Calculated properties

vitreous TiSi2O6, one Ne atom, at one cell's bottleneck, in a ring of 2 Ti, 4 Si and 6 O atoms, centred 1.91 Å from the nearest atom of the undisturbed glass, closest contact Ne to O 2.45 Å, at the transition state | r2SCAN+rVV10 (remark: a learned potential made the glass) | neon partial charge from Bader analysis -0.03 e | largest atomic displacement u_max (glass atoms only) 0.57 Å | E_strain (glass) 0.21 eV